PBE0-D3(BJ)//ωB97X-D3(BJ) gives the ligand-exchange pathway from Si(CH<sub>3</sub>)<sub>4</sub> + BH<sub>3</sub> to SiH(CH<sub>3</sub>)<sub>3</sub> + BH<sub>2</sub>CH<sub>3</sub> in the gas phase (remark: not checked against measurements) a ΔH‡ (298 K, singlet path, vs. separated reactants) of 34.2 kJ/mol.